wurtzite-stannite Cu2ZnSnS4(110) surface, terminated by S over Zn by r2SCAN -> perpendicular relaxation of the outermost sulfur atoms away from the slab's central plane 0.07 Å
YPdGa2(010) surface (Cmcm, No. 63), terminated by Pd over 2 Ga by r2SCAN -> perpendicular relaxation of the outermost palladium atoms away from the slab's central plane -0.28 Å
C6H6CuN8O4(001) surface (P2_1/c, No. 14), terminated by N (out of ON2) over N, CH, ON (out of ON2) and N by r²SCAN+rVV10 -> perpendicular relaxation of the outermost nitrogen atoms away from the slab's central plane -0.12 Å
β-VO(SO4) (Pnma), (011) surface, ending in half a plane of O over S, half a plane of O and 2 O by r²SCAN+U -> perpendicular relaxation of the outermost oxygen atoms away from the slab's central plane -0.05 Å